Within DD-RSH-CAM with spin-orbit coupling, CuBTe2 (I-42d) is found to have a theoretical excess of the least direct gap over the band gap by DD-RSH-CAM of 0.18 eV.